{"compound": "MgYLuGe2", "space_group": "Cmmm", "method": "SevenNet-l3i5 (machine-learned potential)", "lowest optical phonon at the zone centre (negative if imaginary) [cm⁻¹]": 61.49}
{"compound": "LiNa2CuSe2", "space_group": "P-6m2", "system": "-1% biaxial strain in the (0001) plane", "method": "DFT-PBEsol", "remark": "without LO-TO splitting", "highest zone-center phonon [cm-1]": 477}
{"compound": "Ni", "space_group": "Fm-3m", "method": "DFT-PBE", "density of states within about 0.2 eV of the Fermi level [states/eV per atom]": 1.684, "mean Fermi velocity [10⁵ m/s]": 2.782, "spin polarisation near the Fermi level [%]": -79.32, "shear modulus (Hill average) [GPa]": 92.77, "Young's modulus (Hill average) [GPa]": 240.2, "elastic constant C11 [GPa]": 270.8, "measured": "shear modulus = 76 GPa (electroformed), Young's modulus = 199.5 GPa (fcc), C11 = 250 GPa (rounded values)"}
{"compound": "W2MoO9", "space_group": "Cmmm", "system": "(001) biaxial strain, ε = +4.5%", "method": "DFT-PBEsol", "calculated smallest direct gap [eV]": 0.671}
{"compound": "NbVMoO8", "space_group": "Cm", "method": "DFT-r2SCAN", "hole mass (harmonic mean over directions) [m_e]": 2.081}
{"compound": "Au2In3Sn", "space_group": "R-3m", "system": "50% unlike-species pairs, R-3m ordering", "method": "DFT-r2SCAN", "formation energy [eV/atom]": -0.3}
{"compound": "VReS2Te2", "space_group": "P-6m2", "method": "PBE+D3(BJ)", "density of states within about 0.2 eV of the Fermi level [states/eV per atom]": 0.543}
{"compound": "IrNiSi2", "space_group": "Pmn21", "system": "(001) biaxial strain, ε = +1.5%", "method": "PET-OMAD-S (machine-learned potential)", "energy relative to the unstrained cell [meV/atom]": 5.621, "mean in-plane stress, positive in tension [GPa]": 4.473}
{"compound": "RhPt2Te6", "space_group": "C2/m", "method": "vdW-DF-C09", "formation energy [eV/atom]": -0.3}
{"compound": "AuSbTe2", "space_group": "R3m", "system": "under biaxial strain of -4.5% in the (11-20) plane, other dimensions fixed", "method": "PBE+D3", "density of states within about 0.2 eV of the Fermi level [states/eV per atom]": 0.529}
{"compound": "nickel oxide (NiO)", "system": "2D sheet, +2% equibiaxial in-plane strain", "method": "MS2", "magnetic moment [μB/atom]": 0.6}
{"compound": "Zn2Sn3O8", "space_group": "P63mc", "system": "(0001) biaxial strain, ε = -2%", "method": "SevenNet-0 (machine-learned potential)", "volume [Å³/atom]": 12}
{"compound": "ordered Hf0.875Zr0.125C", "space_group": "C2/m", "method": "PET-OMat-S (machine-learned potential)", "volume [Å³/atom]": 13}
{"compound": "TaSiC2", "space_group": "R3m", "method": "DFT-PBE", "calculated band gap [eV]": 0.0}
{"compound": "K2Li2AsBr", "space_group": "R3m", "method": "HSEsol", "calculated band gap [eV]": 0.9}
{"compound": "Ba2AgSb", "space_group": "Fm-3m", "system": "strained +2.25% in shear between [110] and [001]", "method": "DFT-PBE", "mean distance to the nearest neighbour [Å]": 3.583, "shortest distance from Sb to its first shell of neighbours [Å]": 3.592, "longest distance from Sb to its first shell of neighbours [Å]": 3.658}